Calculated properties

We ran CCSD(T)//PBE0-D3(BJ) on the gas-phase reaction Ga(OtBu)3 → Ga(OH)(OtBu)2 + Me2C=CH2 (remark: not checked against measurements) and found that its reaction enthalpy at 298 K is 63.0 kJ mol⁻¹. We ran harmonic transition-state theory on RPBE//rev-vdW-DF2 on the reaction NH2N* → NHN* + H* on Ru(0001) and found that its log10(kf/s⁻¹) at 200 °C is 4.1, its log10(kf/s⁻¹) at 300 °C is 5.7, its log10(kf/s⁻¹) at 400 °C is 6.9 and its 300 °C reverse rate constant per site at unit coverages, log10(k/s⁻¹) is 4.2. We ran RPBE + harmonic transition-state theory on rescaled r²SCAN geometries and vibrations on diffusion of interstitial S in W (tungsten) (Im-3m, cubic) (in 1 bar H2S + 1 bar H2, dilute limit assumed, compound phases excluded) (remark: not checked against measurements; the barrier differs much at the rougher settings that chose the path) and found that its log10 permeability in atoms/(m·s) at 100 °C is -66.5, its log10 permeability in atoms/(m·s) at 400 °C is -28.3 and its log10 permeability in atoms/(m·s) at 800 °C is -10.5. When the cleavage of the Ge–H bond in the SiGe cluster model Ge(SiH3)F2-H by aqueous F⁻ (3 additional explicit water molecules, 1 M etchant, associative mechanism) is calculated with PBE0-D3(BJ)/SMD//B3LYP-D4 (remark: this method missed its lab check; the change with temperature is unreliable; ωB97M-V's barriers for Ge and SiGe are far above those from measured etch rates), the log10 of the Eyring rate constant per bond (s⁻¹) at 80 °C and 1 M etchant is -8.3. We ran r²SCAN+rVV10//rev-vdW-DF2 on CH3N_ad → CH3_ad + N_ad on IrSi (011) (Si-terminated, axes b < a < c) (remark: not checked against measurements) and found that its surface reaction energy ΔE, each adsorbate in its own cell is 0.10 eV. When an isolated neutral Mg–Mg atom pair (lowest-lying state found, rV(r)/(Z_1Z_2) in atomic units) is calculated with scalar-relativistic r²SCAN (remark: not checked against measurements), the screening function at an interatomic distance of 0.35 Å is 0.164, the screening function at an interatomic distance of 0.4 Å is 0.135, the screening function at an interatomic distance of 0.45 Å is 0.113, the screening function at an interatomic distance of 0.5 Å is 0.0975, the screening function at an interatomic distance of 0.6 Å is 0.0772 and the screening function at an interatomic distance of 0.7 Å is 0.0549. When HfCl4 adsorbed on a full inhibitor layer of ethanol (bound by EtOH → C2H5O* + ½ H2; 4.2 per nm²) on clean Pt(111) surface (slab cell with a surface area of 1.67 nm²) is calculated with rev-vdW-DF2//r²SCAN+rVV10 (remark: not checked against measurements; the reference layer relaxed to a lower form), the molecular adsorption energy (negative if bound) is -1.23 eV. We ran PBEsol on HSE06 geometries on a Cu dopant on a Ga site in monoclinic gallium oxide (charge +1, spin 3/2, on the Ga site with 6 O at a mean 2.00 Å, about Cs symmetry, nucleus: O with 2 Ga at 1.93 Å and 1 Cu at 2.03 Å, 2.03 Å from the atom with the most spin) (remark: not a gapped ground state in this method) and found that its isotropic ¹⁷O hyperfine constant A_iso is -29.3 MHz, its A_dip(¹⁷O) (A∥ = A_iso + 2A_dip) is -19.9 MHz, its ¹⁷O CQ is -1.84 MHz and its integrated spin magnetization in the atom's Voronoi volume is 0.524 electrons. We ran r²SCAN-D4//ωB97X-D3(BJ) on the gas-phase dissociative ionization e⁻ + AlH(NMe2) → AlH + NMe2⁺ + 2 e⁻ (remark: not checked against measurements; a ground state's spin is unsure; the ion is taken intact, though it has a lower isomer) and found that its thermodynamic energy threshold E_thr at 0 K is 11.23 eV. We ran transition-state theory on optB88-vdW//r²SCAN+rVV10 on the reaction Si-H* + RuO4 → Si-(RuO4·H)* on Si(100)-(2×1):H with one H per dimer atom (A = 1.18 nm², P = 10 Pa) (remark: r2SCAN+rVV10 missed its lab check on sticking probabilities; a lower path may exist; a lower, reacted state exists; an electron probably moves on adsorption; with estimated vibrations) and found that its common logarithm of the net per-site reaction rate in s⁻¹ at 150 °C, competition from other reactions ignored is 2.5, its common logarithm of the net per-site reaction rate in s⁻¹ at 250 °C, competition from other reactions ignored is 2.1, its common logarithm of the net per-site reaction rate in s⁻¹ at 350 °C, competition from other reactions ignored is 1.8 and its common logarithm of the net per-site reaction rate in s⁻¹ at 450 °C, competition from other reactions ignored is 1.7. When the pre-reaction complex of the gas-phase oxidative addition RhCl(PF3) + NH3 → RhH(NH2)Cl(PF3) (in the S = 1 spin state) is calculated with ωB97M-V//ωB97X-D3(BJ) (remark: not checked against measurements), the ΔH_298 with respect to the isolated reactants is -91.5 kJ mol⁻¹. We ran DFT-HSE06 on As on O's site in monoclinic HfO2 (P21/c) (charge +2, spin 1/2, on the O site with 3 Hf at a mean 2.08 Å, about C1 symmetry, nucleus: As with 1 O at 1.91 Å and 3 Hf at 2.56 to 2.83 Å, part of the defect and with the most spin) (remark: this charge is never the stable one; the isotropic part lacks core polarization; in a test radical the isotropic part was over 25% off the all-electron value) and found that its principal HFCC A(⁷⁵As), smallest in magnitude is -18.3 MHz, its ⁷⁵As A-tensor principal value (second largest in magnitude) is -32.0 MHz and its ⁷⁵As A-tensor principal value A3 (ordered by increasing magnitude) is 614 MHz. When the S impurity at the Mo(110)/bcc-Ta(110) coincidence-site-lattice interface (interfacial solute density of one atom per 0.63 nm², 9:8 surface cells in coincidence at 19.5°, tantalum layer strained by 1.1% and 1.1%) is calculated with DFT-PBEsol (remark: not checked against measurements; an idealized interface, with no sites tried inside the Ta; an atom of the conductor has entered the other material), the minimum segregation energy over all sites, relative to a substitutional site in bulk Mo (negative if bound) is -2.08 eV. When a full inhibitor layer of trichloro(propyl)silane (bound by Si(nPr)Cl3 + H* → SiC3H7Cl2* + HCl) on amorphous SiO2 with 4.1 OH per nm² (1.45 nm² cell, 2.8 molecules per nm²) is calculated with r²SCAN+rVV10 (remark: one patch of a glass that a learned potential made; the slab has a lower form; this layer may not form), the mean Si-O bond length to the surface is 1.63 Å, the average Bader partial charge of the largest surface-bound fragment of a molecule is 0.85 e and the Δμ per cell vs. the uninhibited surface (positive for positive end outward) is 0.01 e Å. When oxygen vacancy near the a-SiO2/a-InGaZnO4 interface (6.3 Å into the amorphous InGaZnO4 from interface 2, total charge +2, reaction: H in the O vacancy + H on a nearby anion → the vacancy + H2) is calculated with DFT-r2SCAN (remark: one path at one site in one model; the end is hardly a minimum; not checked against measurements), the reverse activation energy is 0.02 eV. We ran DD-PBE0 on interstitial O in amorphous InGaZnO4 (at a site where it rests at charge 0 as a peroxide ion, with O bonded to Ga at 1.94 Å, In at 2.21 Å, and O bonded to In at 2.10 Å, Zn at 2.17 Å, Fermi level at the conduction band minimum, against ½O2) (remark: a learned potential made the glass; not checked against measurements, and a related check on crystals missed; one site in one model) and found that its formation energy at charge 0 is 0.96 eV and its formation energy at charge -2 is -2.36 eV. We ran HSE06 on r²SCAN geometries on an O atom (bonded to 2 In and 1 Ga at 1.84 to 2.38 Å) in amorphous In-Ga oxide (In:Ga = 3:1) (defect-free, quenched sample 1) (remark: such values missed their lab check; a learned potential made the glass) and found that its C_Q(¹⁷O) is 5.42 MHz. When gaseous C2HF5 (name: pentafluoroethane) is calculated with ωB97M-V//ωB97X-D3(BJ) (remark: not checked against measurements; the ion is at best metastable), the adiabatic EA with a considerably stretched optimized anion is -0.83 eV and the E(neutral) − E(anion) at the optimised anion geometry (strongly stretched) is 2.58 eV. When gaseous Zn(OH)(Me-amd) (name: (N,N'-dimethylacetamidinato)(hydroxo)zinc) is calculated with B2GP-PLYP-D3(BJ)//ωB97X-D3(BJ) (remark: not checked against measurements; the ion is at best metastable), the negative-ion vertical detachment energy is 0.62 eV. We ran r²SCAN ΔSCF on r²SCAN+rVV10 geometries on an O atom (in Cl2OP; bonded to P, and to Cu of the surface) of reacted POCl3 (split into Cl2OP (on Cu) and Cl (on Cu)) on clean Cu(111) surface (adsorbed at a surface density of 1.14 × 10¹⁴ per cm²) (remark: its lab check passed, but had no case like this; other products may be lower) and found that its binding energy of the O 1s photoemission line (zero at the Fermi level, calibrated using one measured line) is 530.40 eV. We ran r²SCAN+rVV10 on the etch step (*N)2(*NH)SiF + HF(g) + H2O(g) → (*N)2SiF2···*NH2 + H2O(g) (HF adding across the Si-N back bond (to *NH), with H2O as the proton's relay) on β-Si3N4(0001) surface with 6.0 NH2 and 6.0 NH groups per nm² (A = 1.50 nm² per surface cell) and found that its r(Si–F) for the newly formed bond, product is 1.70 Å and its r(N–H) for the newly formed bond, product is 1.05 Å. We ran DFT (LDA) on polar orthorhombic (Pca21) Hf0.5Zr0.5O2 with Al on 6.25% of the cation sites, Ce on 3.12% of the cation sites and compensating vacancies on 1.56% of the O sites (stress-free, one quasi-random Zr15Hf14Al2CeO63 cell) (remark: not checked against measurements) and found that its mean optical dielectric constant is 5.34. When a C atom (bonded to 3 H and C; one of 2 alike) of intact adsorbed tricarbonyl(2,3-dimethylbutadiene)ruthenium on bare TiN(100) (coverage 0.86 per nm²) is calculated with r²SCAN ΔSCF on r²SCAN+rVV10 geometries (remark: not checked against measurements; the hole is probably overscreened in this small cell; a charge-transfer final state, so the main line may lie higher), the core-level C 1s binding-energy shift (relative to C bonded to 3 H and C in gaseous Ru(dmbd)(CO)3, after adding the adsorbate-free surface's work function) is -2.28 eV and the final-state (screening) part of the C 1s shift (relative to C bonded to 3 H and C in gaseous Ru(dmbd)(CO)3, after adding the adsorbate-free surface's work function) is -1.52 eV. When the gas-phase reaction Ga(OEt)3 → GaH(OEt)2 + MeCHO is calculated with transition-state theory on CCSD(T)//PBE0-D3(BJ) (remark: not checked against measurements), the log10 of the first-order rate coefficient at the high-pressure limit, in s⁻¹, at 200 °C is -3.9, the log10 of the first-order rate coefficient at the high-pressure limit, in s⁻¹, at 300 °C is -0.8 and the log10 of the first-order rate coefficient at the high-pressure limit, in s⁻¹, at 400 °C is 1.4. When an isolated pair of neutral V and Fe atoms (lowest electronic state found, relative to the separate atoms) is calculated with scalar-relativistic Hartree-Fock (remark: not checked against measurements), the interatomic potential at 0.5 Å is 1067.8 eV, the interatomic potential at 0.6 Å is 535.4 eV, the interatomic potential at 0.7 Å is 284.2 eV, the interatomic potential at 0.8 Å is 160.9 eV, the interatomic potential at 0.9 Å is 96.29 eV and the interatomic potential at 1 Å is 59.81 eV. When the reaction NbH(Cp)* → NbH* + (Cp)* on Si-terminated NbSi2(10-12) is calculated with harmonic transition-state theory on optB88-vdW//rev-vdW-DF2 (remark: the same calculation in rev-vdW-DF2 missed its lab check on barriers; the surface itself rearranges; no saddle, and the path may rise further), the 300 °C reverse rate constant per site at unit coverages, log10(k/s⁻¹) is 8.2. We ran LAK on r²SCAN geometries on an O atom (bonded to 2 In and 2 Zn; 3.28 Å from the defect) at interstitial H (charge -1; as a hydroxyl; nearest metals Zn at 2.5 Å, Zn at 2.6 Å, Zn at 2.6 Å, In at 2.9 Å and In at 2.9 Å) in amorphous InGaZnO_x (In/Ga/Zn molar ratio 5/1/3) (remark: such values missed their lab check; a learned potential made the glass; metals trap two of the electrons, and in HSE06 such forms are almost never as stable as charge +1; includes a lasting rearrangement of the glass; the sign means little, as η is near 1) and found that its C_Q(¹⁷O) is -1.72 MHz. When a free pair of neutral cobalt and xenon atoms (lowest state found, head-on (180° c.m. scattering), c.m. energies) is calculated with scalar-relativistic MP2 (remark: not checked against measurements; far from CCSD(T), as second order isn't enough), the minimum interatomic separation R_min in a collision at 10 eV is 1.599 Å. We ran RPBE on rescaled rev-vdW-DF2 geometries on Ni in place of one Ti atom 4.7 Å below the Si-terminated C54-TiSi2(111) surface (axes a < b < c) (remark: the same calculation in rev-vdW-DF2 missed its lab check on pure metals; the clean surface is partly reconstructed) and found that its substitution energy E_sub (Ni from FM bulk Ni, Ti to bulk Ti) is 1.91 eV. We ran DFT-r2SCAN on interstitial N at the coincidence interface of C54 TiSi2(001) with Ru(0001) (most stable site, one solute atom per 0.79 nm², matched at 1:3 surface cells, rotated by 29.9°, Ru strained by 2% and 1.4%, with a the shortest axis and c the longest) (remark: an idealized interface, with no sites tried inside the Ru) and found that its nearest Si neighbor distance of the N solute is 1.78 Å, its nearest Ti neighbor distance of the N solute is 1.95 Å, its nearest Ru neighbor distance of the N solute is 2.17 Å, its net Bader charge of the N solute is -2.11 e and its Voronoi polyhedral volume of the N solute atom is 9.2 Å³. When the gas-phase reaction Zn(dmap)2 → Zn(dmap) + dmap (dmap: 1-dimethylamino-2-propoxo) is calculated with PBE0-D3(BJ), the r(Zn-O), leaving ligand, reactant geometry is 1.862 Å, the r(Zn-N), leaving ligand, reactant geometry is 2.176 Å, the total WMBO to the leaving ligand is 0.48, the q_Bader(leaving ligand) in the reactant is -0.62 e and the ΔE_elec for dissociation into unrelaxed fragments is 435 kJ mol⁻¹. We ran PBE0-D3(BJ) on the gas-phase reaction NbF4 → NbF3 + F (remark: not checked against measurements; a ground state's spin is unsure) and found that its bond dissociation enthalpy (BDE) at 298 K is 544.5 kJ mol⁻¹ and its ΔS of reaction at T = 298 K and p = 1 bar is 147 J/(mol K).